Simulation summary

Q: What does DFT (PBEsol) give for the (110) surface of AuAl8 (I4/mmm) (12.0 Å film)?
A: The E_surf is 1.08 J m⁻².

Task: estimate the r²SCAN+rVV10 result for the (110) surface of TiNbV (P4/nmm) (6.7 Å film).
Answer: E_surf 2.43 J m⁻²

Task: estimate the r2SCAN meta-GGA result for the (001) face of cubic Al₁₂Si (Im3̄) (slab thickness = 11.4 Å).
Answer: E_surf 0.94 J m⁻²

Q: What does DFT-LDA give for the (101) face of tetragonal Tl₂SeI₄ (I4/mmm) (slab thickness = 11.7 Å) (remark: doubtful: it includes the strain energy of another functional's geometry)?
A: The E_surf is 0.11 J m⁻².

Q: What does r2SCAN meta-GGA give for the (001) face of padmaite (BiPdSe) (slab thickness = 9.6 Å)?
A: The E_surf is 0.51 J m⁻².

Task: estimate the r2SCAN meta-GGA result for the (11-20) surface of Ti3CrN4 (R-3m) (5.9 Å film) (remark: doubtful).
Answer: E_surf 2.79 J m⁻²

Task: estimate the DFT-LDA result for the (001) face of orthorhombic Au₂PdHf (Pmmn) (slab thickness = 20.0 Å) (remark: doubtful: it includes the strain energy of another functional's geometry).
Answer: E_surf 1.82 J m⁻²

Task: estimate the HSE06 hybrid DFT result for the (100) face of orthorhombic CdSnO₃ (cadmium metastannate) (Pnma) (slab thickness = 11.2 Å).
Answer: E_surf 1.17 J m⁻²

Q: What does SevenNet-0 (machine-learned potential) give for the (100) face of tetragonal SnNi₂LaP (P4/nmm) (slab thickness = 8.5 Å)?
A: The E_surf is 0.78 J m⁻².

Q: What does DFT-LDA give for the (101̄0) face of rhombohedral CdPb₃S₂Se₂ (R3̄m) (slab thickness = 6.0 Å) (remark: doubtful: it includes the strain energy of another functional's geometry)?
A: The E_surf is 0.54 J m⁻².

Task: estimate the vdW-DF3-opt2 result for the (101) surface of CuAl5 (P4/mmm) (10.9 Å film) (remark: doubtful: it includes the strain energy of another functional's geometry).
Answer: E_surf 1.16 J m⁻²

Task: estimate the HSE06 hybrid DFT result for the (110) surface of SrPbSe2 (P4/mmm) (15.4 Å film) (remark: doubtful).
Answer: E_surf 0.19 J m⁻²

Task: estimate the SevenNet-0 (machine-learned potential) result for the (100) face of orthorhombic Ni₂CoMoSi₅ (Imm2) (slab thickness = 5.7 Å).
Answer: E_surf 1.39 J m⁻²

Q: What does r2SCAN meta-GGA give for the (112̄0) face of hexagonal CuSrGe (P6₃/mmc) (slab thickness = 6.2 Å)?
A: The E_surf is 1.00 J m⁻².

Task: estimate the r²SCAN+SOC result for the (101̄0) face of hexagonal Sn₂ZnHf₆ (P6̄2m) (slab thickness = 13.2 Å) (remark: doubtful: it includes the strain energy of another functional's geometry).
Answer: E_surf 1.94 J m⁻²

Q: What does HSE06 hybrid DFT give for the (110) surface of MgLaAgIn (F-43m) (12.9 Å film) (remark: doubtful: it includes the strain energy of another functional's geometry)?
A: The E_surf is 0.84 J m⁻².

Q: What does r²SCAN+D3(BJ)-ATM give for the (001) face of monoclinic Au₂CsF₇ (C2/c) (slab thickness = 6.3 Å)?
A: The E_surf is 0.17 J m⁻².

Q: What does r2SCAN meta-GGA give for the (100) face of orthorhombic HPN₂ (P2₁2₁2₁) (slab thickness = 9.3 Å)?
A: The E_surf is 2.24 J m⁻².

Task: estimate the HSE06 hybrid DFT result for the (101) face of tetragonal Ga₄InIr₅ (P4/mmm) (slab thickness = 11.8 Å) (remark: doubtful: it includes the strain energy of another functional's geometry).
Answer: E_surf 2.22 J m⁻²

Task: estimate the DFT (PBEsol) result for the (010) face of monoclinic GaIn₂BiS₆ (P2₁/m) (slab thickness = 7.6 Å).
Answer: E_surf 0.36 J m⁻²

Q: What does DFT (PBEsol) give for the (11-20) surface of CaZnSbH (R-3m) (4.3 Å film)?
A: The E_surf is 0.49 J m⁻².

Q: What does r2SCAN meta-GGA give for the (010) face of orthorhombic Ag₃Au₂ (Immm) (slab thickness = 4.1 Å)?
A: The E_surf is 1.07 J m⁻².

Q: What does HSE06 hybrid DFT give for the (100) face of orthorhombic SnInAu₂ (Pmmn) (slab thickness = 6.4 Å) (remark: doubtful: it includes the strain energy of another functional's geometry)?
A: The E_surf is 0.75 J m⁻².

Task: estimate the MS0 result for the (100) surface of Sr2O5I (C2) (13.6 Å film) (remark: doubtful: it includes the strain energy of another functional's geometry).
Answer: E_surf 0.95 J m⁻²